With SevenNet-l3i5 (machine-learned potential), we obtain for Zr(Sr) in intermetallic SrPd4Ag (space group F-43m, No. 216) (1 in every 4 substituted) a substitution energy of -0.36 eV.